DFT results

low-density amorphous InGaZnO4 (5.53 g/cm³), O atom (bonded to 2 In, 1 Ga and 1 Zn; 3.94 Å from the defect) at an O vacancy holding two H (charge +2; as one H on metal and a hydroxyl; the missing O was bonded to 2 In and 1 Zn; nearest metals In at 2.1 Å, In at 2.1 Å, Zn at 2.6 Å, Zn at 3.6 Å and Zn at 3.6 Å) by HSE06 on r2SCAN geometries (remark: such values missed their lab check; a learned potential made the glass; the sign means little, as η is near 1) => ¹⁷O quadrupolar coupling constant C_Q -2.75 MHz